DFT results

When near-interface N_O plus H in an a-SiO$_{2}$/a-InGaZnO$_{4}$ stack (d$_{int}$ = 6.3 Å (in a-InGaZnO$_{4}$, from interface #2)) is calculated with TASK (remark: one site in one model; a metastable level in HSE06; the passivant doesn't stay bonded at the defect; includes a wider rearrangement of the stack; an unsure charge correction; the same calculation in HSE06 missed its lab check), the defect level (+6/+5) above E$_{V}$ of a-InGaZnO$_{4}$ is 1.26 eV and the defect level (+3/+2) above E$_{V}$ of a-InGaZnO$_{4}$ is 1.05 eV. When C_O near the a-HfO$_{2}$/a-InGaZnO$_{4}$ interface (d$_{int}$ = 6.7 Å (in a-InGaZnO$_{4}$, from interface #1)) is calculated with TASK (remark: one site in one model; one charge is only metastable; the glass itself may hold the carrier; a nearby site is lower; a lower state of another sort isn't counted; includes a wider rearrangement of the stack; the same calculation in HSE06 missed its lab check), the defect level (+4/+3) above E$_{V}$ of a-InGaZnO$_{4}$ is 3.24 eV. When N on O's site near the interface of amorphous Al2O3 on amorphous InGaZnO4 (1.8 Å into the amorphous InGaZnO4 from interface 2, at a site bonded to 2 In + 2 Zn) is calculated with HISS (remark: one site in one model; one charge is only metastable; the glass itself may hold the carrier; includes a wider rearrangement of the stack; not converged with the cell's size; an unsure charge correction; the same calculation in HSE06 missed its lab check), the defect level (+3/+2) above E$_{V}$ of a-InGaZnO$_{4}$ is 3.85 eV.